| Crystal | Symmetry | Case | Method | Result |
|---|---|---|---|---|
| Rh3Sn (111) surface | #221 | thickness t = 4.5 Å | GGA-PBEsol | E_vac − EF 4.73 eV |
| Ni2In3 | #164 | Ir dopant on an In site (6-fold site), 1 of 18 replaced | GGA-PBEsol | near-Fermi-level density of states (DOS, window half-width ≈ 0.4 eV) 0.491 states/eV per atom |
| TaMoN | #160 | - | r²SCAN | near-Fermi-level density of states (DOS, window half-width ≈ 0.2 eV) 0.586 states/eV per atom; Fermi velocity averaged over the Fermi surface 3.697 10⁵ m/s |
| In6GaAs2PSb4 | #8 | - | GGA-PBEsol | mean atomic volume 30.4 Å³ per atom |
| α-Li2O | - | Ni dopant on a Li site, 1 of 32 replaced | GGA-PBEsol | cell spin magnetic moment 1 μ_B; max. atomic spin moment ms 0.855 μ_B |
| Ga3Al3P4As2 | #6 | - | DFT-LDA | calculated width of the largest electronic gap close to EF 1.336 eV; calculated energy gap between occupied and unoccupied states 1.336 eV |
| Ni6In2N (111) surface | #225 | thickness t = 17.3 Å | SevenNet-0 (machine-learned potential) | surface energy per unit area 0.81 J/m2 |
| Ba4Bi2O | I4mm | (100) surface, 10.4 Å film | GGA-PBEsol | conduction band minimum below the vacuum level 1.95 eV |
| NaCu2H2Se2O10 | C2/m | neutral Cu vacancy, 34-atom cell | r²SCAN | cell spin magnetic moment 1 μ_B; max. atomic spin moment ms 0.353 μ_B |
| Nb6PtGe | #200 | neutral missing Pt atom, simulation box of 32 atoms | r²SCAN | near-Fermi-level density of states (DOS, window half-width ≈ 0.4 eV) 1.104 states/eV per atom |
| ScNbPt2Sn2 | #31 | neutral Sn-on-Pt antisite (next to 1 Nb, 3 Sc and 4 Sn), simulation box of 24 atoms | r²SCAN | mean outward relaxation of the nearest neighbours around the defect 0.129 Å; largest displacement of a host atom 0.426 Å |
| GaAl4BP6 | P1 | Cd substituting for Al (site 2 of 4), 1 in 8 | r²SCAN | a-axis lattice constant 3.699 Å; lattice parameter b 6.224 Å; c 10.14 Å; mean dopant-site bond length (CN = 4) 2.528 Å; ΔV_atom/V_atom 1.342 % |